Relaxed structures from a DFT study of these cases:
- dicarbonyl(cyclopentadienyl)(ethyl)ruthenium adsorbed on bare cubic TaN(100), distorted
- the reaction RuCpEt(CO)2 → Ru(C5H5)(CO)2* + Et* (RuCpEt(CO)2 = dicarbonyl(cyclopentadienyl)(ethyl)ruthenium) on bare cubic TaN(100), distorted
- the reaction RuCpEt(CO)2 → RuC9H10O2* (in which its C bonds to the surface's N; RuCpEt(CO)2 = dicarbonyl(cyclopentadienyl)(ethyl)ruthenium) on bare cubic TaN(100), distorted
- the reaction RuCpEt(CO)2 → C9H9O2Ru* + H* (by C-H scission, on the surface's metal atoms; RuCpEt(CO)2 = dicarbonyl(cyclopentadienyl)(ethyl)ruthenium) on bare cubic TaN(100), distorted
- the reaction RuCpEt(CO)2 → C9H9O2Ru* + H* (by C-H scission, with the H going to the surface's N; RuCpEt(CO)2 = dicarbonyl(cyclopentadienyl)(ethyl)ruthenium) on bare cubic TaN(100), distorted

They can include metastable forms and reference structures, such as a clean host or a free molecule. Learned potentials proposed many of the starting structures, and made any amorphous part.

A slab (C9H10N48O2RuTa48), relaxed in r2SCAN+rVV10 with the first 32 atoms held:
118
Lattice="12.4087 0 0 0 12.4087 0 0 0 27.5" pbc="T T F"
N 0 0 6
N 3.102 0 6
N 6.204 0 6
N 9.306 0 6
Ta 1.551 1.551 6
Ta 4.653 1.551 6
Ta 7.755 1.551 6
Ta 10.858 1.551 6
N 0 3.102 6
N 3.102 3.102 6
N 6.204 3.102 6
N 9.306 3.102 6
Ta 1.551 4.653 6
Ta 4.653 4.653 6
Ta 7.755 4.653 6
Ta 10.858 4.653 6
N 0 6.204 6
N 3.102 6.204 6
N 6.204 6.204 6
N 9.306 6.204 6
Ta 1.551 7.755 6
Ta 4.653 7.755 6
Ta 7.755 7.755 6
Ta 10.858 7.755 6
N 0 9.306 6
N 3.102 9.306 6
N 6.204 9.306 6
N 9.306 9.306 6
Ta 1.551 10.858 6
Ta 4.653 10.858 6
Ta 7.755 10.858 6
Ta 10.858 10.858 6
Ta 9.126 0.004 8.147
N 4.623 1.356 8.072
N 10.819 1.392 8.121
N 1.544 1.746 8.091
N 7.772 1.751 8.078
Ta 3.288 3.112 8.138
Ta 5.998 3.089 8.142
N 1.536 4.466 8.092
N 7.715 4.463 8.073
N 10.875 4.863 8.108
Ta 2.957 6.159 8.132
N 4.649 7.562 8.103
N 10.838 7.57 8.125
N 1.624 7.926 8.1
N 7.763 7.944 8.099
Ta 3.311 9.303 8.141
N 1.605 10.682 8.12
N 7.766 10.679 8.139
N 10.827 11.039 8.129
N 4.641 11.059 8.139
Ta 0.118 0.001 8.206
Ta 2.917 0.019 8.15
Ta 9.451 3.141 8.17
Ta 12.264 3.111 8.242
Ta 0.142 6.222 8.208
Ta 6.345 6.197 8.152
Ta 9.145 6.206 8.182
Ta 9.477 9.31 8.163
Ta 12.328 9.305 8.194
Ta 6.335 0.021 8.251
N 4.664 4.801 8.268
Ta 6.069 9.3 8.255
Ta 7.743 1.438 10.179
Ta 1.415 1.476 10.192
Ta 10.909 1.607 10.23
Ta 10.916 4.616 10.215
Ta 1.446 4.707 10.185
Ta 7.887 4.702 10.165
Ta 1.409 7.796 10.211
Ta 7.77 7.801 10.187
Ta 10.933 7.811 10.234
Ta 1.419 10.838 10.225
Ta 4.754 10.787 10.232
Ta 7.668 10.848 10.232
Ta 10.939 10.779 10.241
Ta 4.668 1.691 10.28
N 2.976 3.132 10.285
N 6.349 3.152 10.318
N 3.041 6.198 10.303
N 6.286 6.157 10.344
Ta 4.712 7.825 10.276
N 3.091 9.314 10.394
N 3.065 12.404 10.352
N 9.3 12.372 10.429
N 9.322 3.071 10.495
N 9.35 6.262 10.482
N 9.321 9.329 10.491
N 6.153 0.02 10.571
N 12.363 6.221 10.637
N 12.338 12.395 10.642
N 0.021 3.098 10.661
Ta 4.655 4.585 10.736
N 6.271 9.289 10.672
N 0.004 9.303 10.829
O 4.606 1.89 12.406
C 4.687 3.142 12.367
C 4.746 6.02 12.368
O 4.711 7.272 12.377
H 7.282 4.857 12.49
H 7.22 2.394 13.063
C 6.955 4.506 13.491
Ru 4.808 4.577 13.578
C 7.556 3.146 13.787
H 8.652 3.17 13.752
H 7.329 5.268 14.183
H 2.221 3.378 14.532
H 2.404 6.062 14.575
H 7.262 2.779 14.773
C 3.047 3.949 14.93
C 3.143 5.372 14.953
C 4.227 3.414 15.514
C 4.386 5.721 15.545
H 4.463 2.368 15.627
H 4.762 6.721 15.695
C 5.06 4.509 15.865
H 6.041 4.436 16.309

A slab (C9H10N48O2RuTa48), relaxed in r2SCAN+rVV10 with the first 32 atoms held:
118
Lattice="12.4087 0 0 0 12.4087 0 0 0 27.5" pbc="T T F"
N 0 0 6
N 3.102 0 6
N 6.204 0 6
N 9.306 0 6
Ta 1.551 1.551 6
Ta 4.653 1.551 6
Ta 7.755 1.551 6
Ta 10.858 1.551 6
N 0 3.102 6
N 3.102 3.102 6
N 6.204 3.102 6
N 9.306 3.102 6
Ta 1.551 4.653 6
Ta 4.653 4.653 6
Ta 7.755 4.653 6
Ta 10.858 4.653 6
N 0 6.204 6
N 3.102 6.204 6
N 6.204 6.204 6
N 9.306 6.204 6
Ta 1.551 7.755 6
Ta 4.653 7.755 6
Ta 7.755 7.755 6
Ta 10.858 7.755 6
N 0 9.306 6
N 3.102 9.306 6
N 6.204 9.306 6
N 9.306 9.306 6
Ta 1.551 10.858 6
Ta 4.653 10.858 6
Ta 7.755 10.858 6
Ta 10.858 10.858 6
Ta 9.124 0.004 8.122
N 4.582 1.411 8.106
N 10.844 1.354 8.134
N 1.565 1.749 8.144
Ta 9.49 3.097 8.131
N 1.533 4.466 8.104
N 7.81 4.491 8.108
N 10.841 4.84 8.108
N 4.672 4.855 8.113
Ta 0.14 6.212 8.146
Ta 9.171 6.276 8.118
N 4.684 7.55 8.101
N 1.529 7.941 8.096
N 7.722 7.963 8.095
Ta 9.475 9.306 8.137
Ta 12.223 9.329 8.149
N 1.59 10.653 8.083
N 7.736 10.69 8.123
N 4.587 11.024 8.1
N 10.82 11.052 8.071
Ta 2.907 0.005 8.161
Ta 6.279 0.019 8.205
N 7.775 1.747 8.157
Ta 3.276 3.143 8.162
Ta 6.065 3.117 8.185
Ta 2.972 6.196 8.205
Ta 6.352 6.203 8.236
Ta 3.282 9.265 8.157
Ta 6.031 9.312 8.2
Ta 12.263 3.11 8.257
N 10.883 7.628 8.255
Ta 0.126 12.385 8.25
Ta 4.756 1.483 10.236
Ta 1.453 1.571 10.236
Ta 10.961 1.652 10.221
Ta 1.642 4.711 10.202
Ta 4.659 4.716 10.229
Ta 7.626 4.718 10.199
Ta 1.696 7.69 10.183
Ta 4.66 7.711 10.215
Ta 7.64 7.697 10.194
Ta 1.526 10.976 10.182
Ta 4.736 10.965 10.228
Ta 7.574 10.99 10.233
Ta 7.606 1.451 10.252
Ta 10.936 4.588 10.273
N 9.245 6.235 10.302
N 0.162 9.269 10.327
N 9.151 9.304 10.269
Ta 10.882 10.742 10.286
N 9.264 0.004 10.353
N 3.13 3.08 10.439
N 9.293 3.124 10.357
N 0.075 6.278 10.356
N 3.128 9.363 10.424
N 3.069 0.049 10.479
N 6.176 9.319 10.527
N 6.208 3.124 10.554
N 0.102 3.168 10.612
N 12.347 12.405 10.567
N 3.128 6.193 10.725
N 6.167 6.201 10.719
Ta 10.872 7.865 10.729
N 6.167 0.019 10.96
O 10.846 5.173 12.364
C 10.768 6.423 12.355
C 10.789 9.306 12.351
O 10.866 10.56 12.408
H 8.201 7.558 12.477
H 8.242 10.025 13.06
C 8.525 7.913 13.477
Ru 10.668 7.867 13.561
H 6.813 9.23 13.73
C 7.908 9.264 13.775
H 8.157 7.142 14.162
H 0.821 9.109 14.524
H 0.679 6.421 14.568
H 8.19 9.626 14.767
C 12.338 7.101 14.944
C 0.004 8.524 14.919
C 11.1 6.733 15.535
C 11.223 9.042 15.501
H 10.97 10.085 15.612
H 10.739 5.728 15.685
C 10.407 7.935 15.853
H 9.424 7.994 16.294

A slab (C9H10N48O2RuTa48), relaxed in r2SCAN+rVV10 with the first 32 atoms held:
118
Lattice="12.4087 0 0 0 12.4087 0 0 0 27.5" pbc="T T F"
N 0 0 6
N 3.102 0 6
N 6.204 0 6
N 9.306 0 6
Ta 1.551 1.551 6
Ta 4.653 1.551 6
Ta 7.755 1.551 6
Ta 10.858 1.551 6
N 0 3.102 6
N 3.102 3.102 6
N 6.204 3.102 6
N 9.306 3.102 6
Ta 1.551 4.653 6
Ta 4.653 4.653 6
Ta 7.755 4.653 6
Ta 10.858 4.653 6
N 0 6.204 6
N 3.102 6.204 6
N 6.204 6.204 6
N 9.306 6.204 6
Ta 1.551 7.755 6
Ta 4.653 7.755 6
Ta 7.755 7.755 6
Ta 10.858 7.755 6
N 0 9.306 6
N 3.102 9.306 6
N 6.204 9.306 6
N 9.306 9.306 6
Ta 1.551 10.858 6
Ta 4.653 10.858 6
Ta 7.755 10.858 6
Ta 10.858 10.858 6
Ta 9.173 0.013 8.126
N 4.677 1.341 8.064
N 10.863 1.376 8.149
N 1.582 1.714 8.096
N 7.776 1.741 8.124
Ta 3.331 3.067 8.132
Ta 9.468 3.107 8.102
N 1.62 4.445 8.098
N 7.778 4.561 8.119
N 4.627 4.811 8.129
N 10.859 4.833 8.134
Ta 2.92 6.193 8.143
Ta 9.209 6.286 8.13
N 4.628 7.593 8.105
N 10.946 7.579 8.133
N 1.617 7.939 8.101
N 7.677 7.892 8.106
Ta 9.429 9.215 8.119
Ta 3.335 9.33 8.145
N 1.611 10.683 8.101
N 7.812 10.674 8.124
N 10.823 10.974 8.139
N 4.641 11.085 8.094
Ta 2.911 0.003 8.17
Ta 6.055 3.123 8.221
Ta 12.332 3.099 8.223
Ta 0.185 6.191 8.185
Ta 6.05 9.313 8.182
Ta 12.348 9.299 8.237
Ta 0.161 12.389 8.193
Ta 6.344 0.008 8.261
Ta 6.247 6.207 8.393
Ta 7.685 1.456 10.21
Ta 1.422 1.619 10.216
Ta 4.737 1.605 10.249
Ta 10.996 1.668 10.241
Ta 11.009 4.548 10.232
Ta 1.438 4.565 10.211
Ta 1.435 7.83 10.216
Ta 10.99 7.845 10.234
Ta 10.992 10.732 10.233
Ta 1.434 10.775 10.219
Ta 4.771 10.828 10.195
Ta 7.687 10.939 10.202
N 3.09 -0.001 10.325
N 3.089 3.103 10.298
N 9.351 3.103 10.348
Ta 7.734 4.782 10.329
N 3.026 6.2 10.326
N 9.427 6.199 10.335
Ta 7.726 7.665 10.33
N 9.321 0 10.37
Ta 4.71 7.663 10.436
N 3.143 9.291 10.362
N 9.333 9.315 10.37
N 6.338 3.143 10.472
Ta 4.706 4.722 10.454
N 12.407 6.203 10.544
N 6.287 9.299 10.498
N 12.382 12.394 10.534
N 6.168 12.399 10.67
N 0.037 3.096 10.93
N 0.032 9.299 10.912
N 7.001 6.229 11.625
C 5.63 6.124 11.944
O 5.073 7.408 12.303
O 4.639 1.943 12.422
C 4.708 3.137 12.624
H 7.296 4.158 13.016
H 2.326 6.642 13.166
Ru 4.698 4.757 13.348
H 1.826 4.058 13.76
C 6.722 4.37 13.926
C 2.849 6.043 13.896
C 2.591 4.68 14.206
H 7.108 5.317 14.314
H 6.557 2.282 14.507
C 3.917 6.483 14.729
H 4.379 7.455 14.695
C 6.903 3.235 14.916
H 7.96 3.112 15.182
C 3.514 4.271 15.218
C 4.323 5.397 15.535
H 3.573 3.294 15.67
H 6.357 3.401 15.848
H 5.133 5.411 16.247

A slab (C9H10N48O2RuTa48), relaxed in r2SCAN+rVV10 with the first 32 atoms held:
118
Lattice="12.4087 0 0 0 12.4087 0 0 0 27.5" pbc="T T F"
N 0 0 6
N 3.102 0 6
N 6.204 0 6
N 9.306 0 6
Ta 1.551 1.551 6
Ta 4.653 1.551 6
Ta 7.755 1.551 6
Ta 10.858 1.551 6
N 0 3.102 6
N 3.102 3.102 6
N 6.204 3.102 6
N 9.306 3.102 6
Ta 1.551 4.653 6
Ta 4.653 4.653 6
Ta 7.755 4.653 6
Ta 10.858 4.653 6
N 0 6.204 6
N 3.102 6.204 6
N 6.204 6.204 6
N 9.306 6.204 6
Ta 1.551 7.755 6
Ta 4.653 7.755 6
Ta 7.755 7.755 6
Ta 10.858 7.755 6
N 0 9.306 6
N 3.102 9.306 6
N 6.204 9.306 6
N 9.306 9.306 6
Ta 1.551 10.858 6
Ta 4.653 10.858 6
Ta 7.755 10.858 6
Ta 10.858 10.858 6
Ta 9.139 0.008 8.143
N 4.702 1.361 8.055
N 10.807 1.414 8.105
N 1.528 1.737 8.128
N 7.77 1.751 8.1
Ta 3.284 3.058 8.14
Ta 9.477 3.152 8.141
N 1.582 4.469 8.113
N 7.74 4.515 8.115
N 4.602 4.803 8.115
N 10.858 4.865 8.105
Ta 2.949 6.208 8.144
Ta 9.127 6.205 8.116
N 4.624 7.596 8.103
N 10.864 7.571 8.113
N 7.748 7.902 8.136
N 1.591 7.962 8.132
Ta 3.294 9.341 8.122
Ta 9.492 9.28 8.139
N 7.795 10.655 8.117
N 10.803 11.017 8.105
N 4.646 11.066 8.111
Ta 0.081 0.012 8.211
Ta 2.956 0.057 8.158
Ta 6.046 3.131 8.209
Ta 12.275 3.116 8.213
Ta 0.135 6.217 8.235
Ta 6.069 9.296 8.212
Ta 12.301 9.325 8.207
N 1.596 10.722 8.15
Ta 6.34 0.001 8.25
Ta 6.266 6.179 8.368
Ta 7.683 1.437 10.207
Ta 1.413 1.457 10.241
Ta 4.665 1.543 10.239
Ta 10.975 1.481 10.225
Ta 1.474 4.742 10.215
Ta 10.949 4.682 10.198
Ta 1.464 7.69 10.222
Ta 10.946 7.768 10.202
Ta 4.742 10.874 10.199
Ta 7.695 10.944 10.213
Ta 10.98 10.942 10.219
N 3.054 3.109 10.261
N 9.323 3.118 10.318
Ta 4.773 7.744 10.3
Ta 7.637 7.722 10.337
N 3.118 9.331 10.313
N 9.343 9.326 10.331
Ta 1.414 10.976 10.26
N 6.278 3.039 10.442
Ta 4.769 4.666 10.432
Ta 7.71 4.69 10.437
N 3.105 6.222 10.385
N 9.329 6.244 10.356
N 3.07 12.394 10.426
N 9.318 0.003 10.457
N 6.254 9.386 10.529
N 0.03 3.116 10.576
N 0.044 9.32 10.587
N 6.18 12.406 10.69
N 12.374 6.221 10.751
N 12.388 0.015 10.962
N 6.158 6.964 11.632
C 6.182 5.589 11.965
O 7.493 5.156 12.284
O 4.47 1.966 12.411
C 4.487 3.152 12.648
H 3.242 7.439 12.729
Ru 4.665 4.804 13.297
H 6.881 3.237 13.503
H 1.717 5.355 13.491
C 3.457 6.758 13.539
C 2.652 5.66 13.942
C 6.302 3.754 14.266
H 5.385 7.543 14.344
C 4.574 6.837 14.42
H 6.932 4.558 14.648
H 5.248 1.984 14.971
C 3.274 5.053 15.076
C 5.876 2.79 15.357
C 4.452 5.795 15.365
H 2.91 4.197 15.621
H 6.757 2.321 15.811
H 5.162 5.57 16.145
H 5.323 3.276 16.164

A slab (C9H10N48O2RuTa48), relaxed in r2SCAN+rVV10 with the first 32 atoms held:
118
Lattice="12.4087 0 0 0 12.4087 0 0 0 27.5" pbc="T T F"
N 0 0 6
N 3.102 0 6
N 6.204 0 6
N 9.306 0 6
Ta 1.551 1.551 6
Ta 4.653 1.551 6
Ta 7.755 1.551 6
Ta 10.858 1.551 6
N 0 3.102 6
N 3.102 3.102 6
N 6.204 3.102 6
N 9.306 3.102 6
Ta 1.551 4.653 6
Ta 4.653 4.653 6
Ta 7.755 4.653 6
Ta 10.858 4.653 6
N 0 6.204 6
N 3.102 6.204 6
N 6.204 6.204 6
N 9.306 6.204 6
Ta 1.551 7.755 6
Ta 4.653 7.755 6
Ta 7.755 7.755 6
Ta 10.858 7.755 6
N 0 9.306 6
N 3.102 9.306 6
N 6.204 9.306 6
N 9.306 9.306 6
Ta 1.551 10.858 6
Ta 4.653 10.858 6
Ta 7.755 10.858 6
Ta 10.858 10.858 6
Ta 9.172 0.039 8.113
N 4.614 1.382 8.112
N 10.869 1.373 8.139
N 1.589 1.716 8.104
Ta 3.336 3.124 8.135
Ta 9.434 3.082 8.12
N 1.594 4.445 8.138
N 7.789 4.59 8.141
N 10.845 4.809 8.108
N 4.649 4.851 8.097
Ta 2.888 6.193 8.092
Ta 9.223 6.341 8.135
N 4.651 7.57 8.107
N 10.97 7.61 8.12
N 1.588 7.929 8.137
N 7.628 7.87 8.12
Ta 9.362 9.157 8.14
Ta 3.339 9.303 8.139
N 1.611 10.666 8.099
N 7.797 10.698 8.141
N 10.792 10.939 8.127
N 4.596 11.07 8.101
Ta 6.289 0.014 8.228
N 7.748 1.741 8.162
Ta 6.072 3.138 8.217
Ta 12.342 3.097 8.24
Ta 0.186 6.181 8.186
Ta 6.042 9.32 8.196
Ta 0.142 12.378 8.191
Ta 2.877 12.4 8.154
Ta 12.367 9.299 8.265
Ta 6.274 6.209 8.418
N 3.041 6.197 10.138
Ta 4.788 1.449 10.227
Ta 1.422 1.636 10.228
Ta 10.971 1.668 10.248
Ta 11.031 4.53 10.225
N 9.414 6.211 10.244
Ta 11.021 7.87 10.242
Ta 10.968 10.736 10.236
Ta 1.421 10.776 10.229
Ta 4.781 10.961 10.215
Ta 7.623 10.967 10.244
N 3.078 0.005 10.341
Ta 7.629 1.417 10.263
N 3.128 3.004 10.272
Ta 1.474 4.541 10.329
Ta 4.703 4.649 10.334
Ta 4.707 7.759 10.338
Ta 1.479 7.851 10.328
N 3.13 9.402 10.267
N 9.299 12.402 10.35
N 9.332 3.119 10.354
Ta 7.674 4.772 10.368
N 9.318 9.288 10.364
N 0.013 6.199 10.51
Ta 7.693 7.578 10.451
N 6.248 9.305 10.54
N 12.354 12.403 10.525
N 6.256 3.088 10.557
N 6.064 6.182 10.938
N 12.404 9.35 10.938
N 12.394 3.053 10.955
N 6.199 12.401 10.966
C 3.526 7.537 12.326
O 2.31 7.813 12.347
O 2.305 4.618 12.352
C 3.517 4.897 12.364
H 9.413 5.167 12.412
C 8.467 5.59 12.723
Ru 4.748 6.217 12.752
C 8.17 7.027 12.761
H 8.973 7.765 12.812
C 7.551 4.918 13.518
H 7.522 3.85 13.688
C 7.073 7.15 13.688
C 6.688 5.873 14.132
H 6.686 8.09 14.059
H 2.644 6.275 14.457
C 3.718 6.301 14.643
H 6.027 5.652 14.954
H 3.792 8.447 14.971
H 3.967 5.377 15.175
C 4.068 7.521 15.481
H 5.134 7.583 15.717
H 3.536 7.503 16.439

A slab (C9H10N48O2RuTa48), relaxed in r2SCAN+rVV10 with the first 32 atoms held:
118
Lattice="12.4087 0 0 0 12.4087 0 0 0 27.5" pbc="T T F"
N 0 0 6
N 3.102 0 6
N 6.204 0 6
N 9.306 0 6
Ta 1.551 1.551 6
Ta 4.653 1.551 6
Ta 7.755 1.551 6
Ta 10.858 1.551 6
N 0 3.102 6
N 3.102 3.102 6
N 6.204 3.102 6
N 9.306 3.102 6
Ta 1.551 4.653 6
Ta 4.653 4.653 6
Ta 7.755 4.653 6
Ta 10.858 4.653 6
N 0 6.204 6
N 3.102 6.204 6
N 6.204 6.204 6
N 9.306 6.204 6
Ta 1.551 7.755 6
Ta 4.653 7.755 6
Ta 7.755 7.755 6
Ta 10.858 7.755 6
N 0 9.306 6
N 3.102 9.306 6
N 6.204 9.306 6
N 9.306 9.306 6
Ta 1.551 10.858 6
Ta 4.653 10.858 6
Ta 7.755 10.858 6
Ta 10.858 10.858 6
N 7.784 7.943 8.033
Ta 0.159 0.003 8.124
N 4.702 1.368 8.106
N 10.853 1.362 8.145
N 7.735 1.731 8.129
Ta 12.231 3.088 8.128
N 7.719 4.446 8.106
N 1.503 4.496 8.125
N 4.702 4.836 8.105
N 10.875 4.818 8.12
Ta 0.114 6.26 8.106
N 4.684 7.554 8.091
N 1.574 7.933 8.111
Ta 12.238 9.288 8.127
N 1.555 10.687 8.126
N 7.727 10.652 8.078
N 4.712 11.017 8.112
N 10.885 11.035 8.087
Ta 3.02 0.001 8.217
N 1.534 1.73 8.156
Ta 3.232 3.1 8.173
Ta 5.996 3.096 8.155
Ta 3.01 6.197 8.214
Ta 6.423 6.217 8.188
Ta 9.154 6.201 8.182
N 10.832 7.612 8.215
Ta 3.259 9.303 8.202
Ta 6.03 9.266 8.158
Ta 9.49 9.303 8.158
Ta 6.403 12.401 8.161
Ta 9.424 3.104 8.262
Ta 9.178 12.385 8.26
Ta 1.699 1.447 10.25
Ta 4.561 1.47 10.226
Ta 7.854 1.583 10.236
Ta 10.77 1.664 10.244
Ta 7.839 4.591 10.21
Ta 1.691 4.74 10.218
Ta 4.544 4.74 10.217
Ta 1.663 7.66 10.216
Ta 4.533 7.696 10.212
N 0.127 9.3 10.24
Ta 4.56 10.94 10.225
Ta 1.712 10.976 10.232
Ta 7.803 10.972 10.181
N 0.018 3.109 10.348
Ta 10.768 4.612 10.309
N 0.048 6.215 10.272
N 6.164 9.326 10.345
Ta 10.835 10.727 10.317
N 0.036 0.008 10.356
N 6.17 3.098 10.364
N 6.175 6.151 10.392
N 9.304 6.268 10.377
Ta 7.716 7.697 10.375
N 9.186 9.27 10.369
N 6.244 0.03 10.471
N 9.371 0.01 10.576
N 3.09 3.098 10.552
N 3.101 9.322 10.551
N 9.255 3.088 10.77
Ta 10.891 7.849 10.824
N 3.138 0.009 10.929
N 3.12 6.203 10.881
O 10.953 5.13 12.366
C 11.025 6.395 12.442
C 11.007 9.282 12.449
O 10.939 10.554 12.402
C 7.505 7.513 12.569
H 6.806 5.457 12.784
H 6.532 7.951 12.838
H 8.571 5.644 12.949
H 8.266 8.156 13.033
C 7.604 6.11 13.166
Ru 11.271 7.835 13.583
H 7.499 6.097 14.258
H 1.314 8.588 15.12
H 0.565 6.004 15.201
C 12.325 6.854 15.337
C 0.311 8.224 15.28
C 11.56 9.019 15.496
H 11.522 10.098 15.486
H 10.322 5.916 15.638
C 10.924 6.809 15.571
C 10.444 8.149 15.66
H 9.423 8.446 15.836

A slab (C9H10N48O2RuTa48), relaxed in r2SCAN+rVV10 with the first 32 atoms held:
118
Lattice="12.4087 0 0 0 12.4087 0 0 0 27.5" pbc="T T F"
N 0 0 6
N 3.102 0 6
N 6.204 0 6
N 9.306 0 6
Ta 1.551 1.551 6
Ta 4.653 1.551 6
Ta 7.755 1.551 6
Ta 10.858 1.551 6
N 0 3.102 6
N 3.102 3.102 6
N 6.204 3.102 6
N 9.306 3.102 6
Ta 1.551 4.653 6
Ta 4.653 4.653 6
Ta 7.755 4.653 6
Ta 10.858 4.653 6
N 0 6.204 6
N 3.102 6.204 6
N 6.204 6.204 6
N 9.306 6.204 6
Ta 1.551 7.755 6
Ta 4.653 7.755 6
Ta 7.755 7.755 6
Ta 10.858 7.755 6
N 0 9.306 6
N 3.102 9.306 6
N 6.204 9.306 6
N 9.306 9.306 6
Ta 1.551 10.858 6
Ta 4.653 10.858 6
Ta 7.755 10.858 6
Ta 10.858 10.858 6
N 4.705 1.401 8.07
N 10.829 1.375 8.124
N 1.578 1.749 8.09
N 7.804 1.702 8.142
Ta 3.364 3.125 8.119
Ta 9.472 3.151 8.082
N 1.631 4.463 8.085
N 10.858 4.872 8.132
Ta 6.364 6.086 8.12
Ta 2.939 6.208 8.145
N 4.703 7.56 8.076
N 10.986 7.604 8.137
N 1.604 7.931 8.102
N 7.595 7.912 8.059
N 7.799 10.633 8.11
N 1.646 10.717 8.115
N 10.787 10.947 8.136
N 4.567 11.094 8.122
Ta 9.134 12.386 8.106
Ta 2.91 0.048 8.152
Ta 6.333 0.007 8.236
Ta 12.335 3.116 8.186
N 7.872 4.548 8.203
N 4.674 4.795 8.218
Ta 0.186 6.213 8.176
Ta 9.214 6.3 8.184
Ta 9.389 9.177 8.158
Ta 3.306 9.289 8.212
Ta 5.996 9.343 8.177
Ta 12.358 9.325 8.226
Ta 0.124 12.392 8.172
Ta 6.172 3.125 8.403
Ta 1.388 1.627 10.2
Ta 11.003 1.657 10.208
Ta 1.434 4.58 10.189
Ta 11.03 4.564 10.213
Ta 7.883 7.639 10.164
Ta 1.448 7.873 10.223
Ta 11.026 7.869 10.247
Ta 10.986 10.728 10.243
Ta 1.43 10.758 10.233
Ta 4.757 10.978 10.208
Ta 7.633 10.986 10.202
N 3.078 0.046 10.32
N 9.309 0.001 10.315
Ta 4.626 1.682 10.332
N 2.994 3.123 10.277
N 9.439 3.133 10.267
N 2.998 6.213 10.265
N 6.337 6.219 10.28
Ta 4.668 7.86 10.255
Ta 7.73 1.55 10.391
N 9.384 6.158 10.37
N 9.306 9.317 10.414
N 0.011 6.238 10.54
N 6.251 9.332 10.453
N 3.129 9.381 10.455
N 12.366 12.377 10.534
Ta 4.695 4.824 10.613
N 6.175 0.095 10.672
Ta 7.774 4.494 10.735
N 0.031 3.099 10.935
N 0.015 9.316 10.989
N 7.512 2.803 11.892
C 4.814 3.323 12.173
C 4.696 6.24 12.298
O 4.644 2.066 12.364
O 4.668 7.494 12.364
H 7.525 6.535 12.592
H 6.953 2.762 12.734
C 7.632 5.436 12.731
H 8.675 5.306 13.083
Ru 4.584 4.755 13.422
H 1.873 3.434 13.72
C 6.69 5.002 13.839
H 1.977 6.107 14.023
C 2.588 3.975 14.323
H 7.014 4.045 14.261
C 2.645 5.391 14.482
H 6.695 5.729 14.657
C 3.634 3.403 15.097
H 3.873 2.353 15.159
C 3.73 5.697 15.345
C 4.349 4.463 15.703
H 4.041 6.683 15.654
H 5.221 4.356 16.331

A slab (C9H10N48O2RuTa48), relaxed in r2SCAN+rVV10 with the first 32 atoms held:
118
Lattice="12.4087 0 0 0 12.4087 0 0 0 27.5" pbc="T T F"
N 0 0 6
N 3.102 0 6
N 6.204 0 6
N 9.306 0 6
Ta 1.551 1.551 6
Ta 4.653 1.551 6
Ta 7.755 1.551 6
Ta 10.858 1.551 6
N 0 3.102 6
N 3.102 3.102 6
N 6.204 3.102 6
N 9.306 3.102 6
Ta 1.551 4.653 6
Ta 4.653 4.653 6
Ta 7.755 4.653 6
Ta 10.858 4.653 6
N 0 6.204 6
N 3.102 6.204 6
N 6.204 6.204 6
N 9.306 6.204 6
Ta 1.551 7.755 6
Ta 4.653 7.755 6
Ta 7.755 7.755 6
Ta 10.858 7.755 6
N 0 9.306 6
N 3.102 9.306 6
N 6.204 9.306 6
N 9.306 9.306 6
Ta 1.551 10.858 6
Ta 4.653 10.858 6
Ta 7.755 10.858 6
Ta 10.858 10.858 6
N 7.719 7.933 8.026
Ta 9.126 0.002 8.146
N 4.684 1.369 8.056
N 10.835 1.372 8.116
N 1.518 1.733 8.101
N 7.754 1.751 8.065
Ta 6.019 3.132 8.126
N 1.548 4.452 8.109
N 7.777 4.489 8.089
N 10.83 4.859 8.106
Ta 2.953 6.159 8.137
Ta 6.361 6.182 8.138
N 4.639 7.556 8.091
N 10.872 7.572 8.101
N 1.599 7.925 8.109
Ta 3.306 9.297 8.137
N 1.621 10.686 8.132
N 7.767 10.661 8.143
N 4.646 11.05 8.144
N 10.796 11.017 8.129
Ta 2.95 0.035 8.154
Ta 6.354 0.006 8.246
Ta 3.281 3.086 8.151
Ta 9.466 3.125 8.155
Ta 12.255 3.11 8.222
Ta 0.135 6.203 8.206
Ta 9.109 6.235 8.172
Ta 9.444 9.269 8.177
Ta 12.303 9.316 8.201
Ta 0.111 12.394 8.221
N 4.632 4.794 8.283
Ta 6.065 9.271 8.284
Ta 7.772 1.394 10.176
Ta 1.418 1.458 10.202
Ta 10.926 1.548 10.218
Ta 10.926 4.612 10.2
Ta 1.436 4.688 10.197
Ta 1.417 7.724 10.208
Ta 10.932 7.756 10.205
Ta 4.74 10.813 10.23
Ta 10.932 10.795 10.231
Ta 1.444 10.877 10.222
Ta 7.669 10.864 10.231
Ta 4.631 1.685 10.27
N 2.985 3.134 10.31
N 6.304 3.102 10.276
N 3.032 6.184 10.342
N 6.247 6.188 10.292
Ta 4.695 7.82 10.278
N 9.328 3.072 10.404
Ta 7.701 4.648 10.437
N 9.329 6.176 10.395
Ta 7.789 7.807 10.352
N 3.084 9.312 10.39
N 3.08 12.396 10.397
N 9.34 9.333 10.461
N 9.313 12.355 10.457
N 6.152 0.024 10.569
N 0.013 3.074 10.636
N 6.243 9.315 10.609
Ta 4.643 4.653 10.729
N 12.354 6.195 10.682
N 0.022 9.293 10.705
N 12.347 12.374 10.705
H 7.806 7.719 12.124
C 4.811 3.213 12.349
O 4.616 1.973 12.402
C 4.895 6.088 12.357
O 4.731 7.329 12.39
C 7.493 4.41 12.603
H 7.579 3.319 12.758
H 9.565 4.86 13.019
Ru 5.402 4.635 13.431
C 8.569 5.102 13.43
H 8.476 6.188 13.386
H 8.598 4.797 14.481
H 2.972 4.372 15.192
C 4.039 4.493 15.295
C 4.74 5.733 15.347
H 4.297 6.714 15.267
H 4.78 2.386 15.374
C 4.995 3.443 15.409
C 6.275 4.028 15.489
C 6.121 5.455 15.458
H 6.915 6.183 15.504
H 7.208 3.493 15.56
